Computed values

ScBiRu$_{2}$O$_{6}$ (space group P4/mmm) by PBE => theoretical bandgap energy 0.00 eV
β-quartz SiO$_{2}$, (10$\bar{1}$0)-plane biaxial strain: +1.5% by PBEsol => strain energy per atom 3.915 meV atom⁻¹, direction-averaged in-plane stress σ$_{ip}$ (positive for tension) 3.090 GPa